## selenium monosulfide (SeS) in No. 5
r2SCAN+rVV10 results
Se 4p orbital occupancy per atom: 4.0
DOS-weighted average of E − E$_{VBM}$ over occupied Se 4p states: -2.89 eV
S 3p orbital occupancy per atom: 4.1
DOS-weighted average of E − E$_{VBM}$ over occupied S 3p states: -3.50 eV

## Ta$_2$V$_4$Ge$_3$C$_3$ in No. 15
r2SCAN meta-GGA results
Ta 5d orbital occupancy per atom: 4.0
Ta 5d-band center vs. E$_F$ (occupied states): -3.89 eV
V 3d orbital occupancy per atom: 3.9
V 3d-band center vs. E$_F$ (occupied states): -2.73 eV
Ge 4s orbital occupancy per atom: 1.4
Ge 4s-band center vs. E$_F$ (occupied states): -9.25 eV

## Pd$_8$Zn$_3$As$_2$ in No. 65
r2SCAN meta-GGA results
Pd 4d orbital occupancy per atom: 9.4
Pd 4d-band center vs. E$_F$ (occupied states): -3.14 eV
Zn 3d orbital occupancy per atom: 10
Zn 3d-band center vs. E$_F$ (occupied states): -7.30 eV
As 4s orbital occupancy per atom: 1.6
As 4s-band center vs. E$_F$ (occupied states): -11.98 eV

## Cu$_2$GeO$_3$ in No. 44
r2SCAN meta-GGA results
O 2p orbital occupancy per atom: 5.1
O 2p-band center vs. E$_F$ (occupied states): -5.69 eV

## Mg$_4$NiRh in No. 97
r2SCAN meta-GGA results
Ni 3d orbital occupancy per atom: 9.1
Ni 3d-band center vs. E$_F$ (occupied states): -1.34 eV
Rh 4d orbital occupancy per atom: 9.0
Rh 4d-band center vs. E$_F$ (occupied states): -2.21 eV

## Sc$_4$Ta$_2$C$_3$S$_3$ in No. 15
r2SCAN meta-GGA results
Sc 3d orbital occupancy per atom: 1.8
Sc 3d-band center vs. E$_F$ (occupied states): -3.33 eV
Ta 5d orbital occupancy per atom: 3.8
Ta 5d-band center vs. E$_F$ (occupied states): -3.77 eV
C 2p orbital occupancy per atom: 3.4
C 2p-band center vs. E$_F$ (occupied states): -3.26 eV

## Hf$_3$Pd$_2$CuAl$_3$ in No. 189
r2SCAN meta-GGA results
Hf 5d orbital occupancy per atom: 3.0
Hf 5d-band center vs. E$_F$ (occupied states): -2.75 eV
Pd 4d orbital occupancy per atom: 9.1
Pd 4d-band center vs. E$_F$ (occupied states): -4.41 eV
Cu 3d orbital occupancy per atom: 9.6
Cu 3d-band center vs. E$_F$ (occupied states): -4.31 eV

## ZnIn$_6$Ga$_3$ in No. 14
r2SCAN meta-GGA results
Zn 3d orbital occupancy per atom: 9.9
Zn 3d-band center vs. E$_F$ (occupied states): -7.84 eV
In 5s orbital occupancy per atom: 1.2
In 5s-band center vs. E$_F$ (occupied states): -4.91 eV
In 5p orbital occupancy per atom: 1.8
In 5p-band center vs. E$_F$ (occupied states): -3.60 eV

## Bi$_6$SnO$_{12}$ in No. 148
r2SCAN meta-GGA results
Sn 5p orbital occupancy per atom: 0.9
Sn 5p-band center vs. E$_F$ (occupied states): -4.23 eV
O 2p orbital occupancy per atom: 5.0
O 2p-band center vs. E$_F$ (occupied states): -2.72 eV

## ZnSnP2O7 in P-1
r2SCAN meta-GGA results
P 3p orbital occupancy per atom: 1.1
DOS-weighted average of E − E$_{VBM}$ over occupied P 3p states: -6.60 eV
O 2p orbital occupancy per atom: 5.1
DOS-weighted average of E − E$_{VBM}$ over occupied O 2p states: -4.28 eV

## Mg$_2$IrGe in No. 194
r2SCAN meta-GGA results
Ir 5d orbital occupancy per atom: 8.4
Ir 5d-band center vs. E$_F$ (occupied states): -2.82 eV
Ge 4s orbital occupancy per atom: 1.6
Ge 4s-band center vs. E$_F$ (occupied states): -9.29 eV
Ge 4p orbital occupancy per atom: 3.4
Ge 4p-band center vs. E$_F$ (occupied states): -3.65 eV

## La$_2$MoO$_5$ in No. 83
r2SCAN+U results
O 2p orbital occupancy per atom: 4.8
DOS-weighted average of E − E$_{VBM}$ over occupied O 2p states: -3.59 eV